DFT results

cubic Y2O3 [Ia-3], interstitial H, charge 0, spin 1/2, about C3 symmetry, nucleus: Y with 6 O at 2.26 to 2.33 Å and 1 H at 2.44 Å, 2.44 Å from the atom with the most spin, mean of 4 alike by DD-PBE0 on HSE06 geometries (remark: this charge is never the stable one) → net spin on the atom (in its Voronoi cell) -0.002 electrons
isolated slab with 6 metal-atom layers built from bulk ferroelectric Pca21 Hf₀.₅Zr₀.₅O₂ in the (010) orientation, polar axis c, Hf and Zr in alternate planes, at +1.5% biaxial strain, bare by HSE06 on r²SCAN+rVV10 geometries (remark: not checked against measurements; it may have no barrier to the lower form; only metastable; the k-mesh can miss a band edge) → ionisation energy (mean of both faces) 8.12 eV, electron affinity (mean of both faces) 2.98 eV, calculated band gap (counting any surface states) 5.14 eV
amorphous oxide with a metal composition of In:Ga:Zn = 3:2:1, In atom (bonded to 5 O; 3.66 Å from the defect) at an O vacancy (charge 0; the missing O was bonded to 2 In, 1 Ga and 1 Zn; nearest metals Zn at 1.7 Å, Ga at 1.7 Å, In at 2.6 Å, In at 3.0 Å and In at 3.7 Å) by r2SCAN meta-GGA (remark: not checked against measurements; a learned potential made the glass; with the core hole its sign may differ) → initial-state In 1s binding-energy shift (relative to its element's mean in the defect-free film) 0.07 eV, initial-state In 1s binding-energy shift (relative to the same atom without the defect) -0.03 eV
clean Ru(0001), C atom (bonded to 3 H and Pt, and to Ru of the surface; one of 2 alike) of intact adsorbed Pt(MeCp)Me3, coverage 0.99 per nm² by r²SCAN+rVV10 (remark: partly dissociated, with a bond stretched by over 18%; at best metastable, as a reacted form is lower) → shortest bond length C-H 1.09 Å, longest bond length C-H 1.17 Å, bond length C-Pt 2.10 Å, bond length C-Ru (to the surface) 2.42 Å, height above the adsorbate-free surface's top heavy atom 2.4 Å
a free-standing (100) film of 6 cation layers cut from antipolar orthorhombic (Pbca) HfO2, indexed on a 10.0 × 5.2 × 5.0 Å cell, at +3% biaxial strain, bare by HSE06 on r²SCAN+rVV10 geometries (remark: not checked against measurements; it may have no barrier to the lower form; only metastable) → surface energy (mean of both faces, relative to the equally strained crystal) 1.75 J/m2, energy relative to the bulk monoclinic (P21/c) phase without strain 645.8 meV per cation, magnitude of the difference between its faces' vacuum levels 0.00 eV
beta-Ga₂O₃, fluorine–vacancy pair moving on the oxygen sublattice, path: the lowest for long-range travel along one line, charge +1 by DFT (PBEsol) (remark: not checked against measurements) → migration barrier 2.78 eV
free pair of neutral chlorine and xenon atoms, lowest electronic state found, classical scattering by the repulsive part of the potential, by centre-of-mass energy by scalar-relativistic ωB97M-V (remark: not checked against measurements) → momentum-transfer cross section (at 100 eV) 4.91 Å², momentum-transfer cross section (at 300 eV) 2.89 Å², momentum-transfer cross section (at 1000 eV) 1.41 Å², momentum-transfer cross section (at 3000 eV) 0.677 Å²
free pair of neutral potassium and xenon atoms, lowest electronic state found, relative to the separate atoms by scalar-relativistic MP2 (remark: not checked against measurements) → interaction energy (2.6 Å apart) 1.359 eV, interaction energy (2.8 Å apart) 0.719 eV, interaction energy (3 Å apart) 0.387 eV, interaction energy (3.25 Å apart) 0.189 eV, interaction energy (3.5 Å apart) 0.100 eV, interaction energy (3.75 Å apart) 0.056 eV
free-standing h-BN monolayer with one six-membered ring removed, plus one Co adatom by r²SCAN+rVV10 (remark: not checked against measurements; the atom falls into the opening, which then holds it; leaving the opening costs more) → barrier to pass through the sheet from where it lands 0.00 eV
B2 IrAl by HSE06 hybrid DFT (remark: not checked against measurements) → Fermi surface area summed over both spins 11.4 Å⁻², mean Fermi velocity 9.94 ×10⁵ m/s, density of states at the Fermi level 0.145 states/(eV atom)
P-doped 3C-SiC (F-43m) with 6.25% of the Si sites substituted (3.0×10²¹ cm⁻³), periodic array of neutral dopants, at the undoped r2SCAN lattice, no spin-orbit coupling by TASK on r²SCAN geometries (remark: not checked against measurements) → Fermi level above the conduction band edge (undoped host with as many electrons in jellium) 1.040 eV
(Mg, Ta) co-doped layered hexagonal AlN with 16.7% Mg and 8.33% Ta on the cation sites, layers held flat, stress-free, one quasi-random Al36Mg8Ta4N48 cell by DFT (PBEsol) (remark: not checked against measurements) → energy relative to the wurtzite phase 92.7 meV per formula unit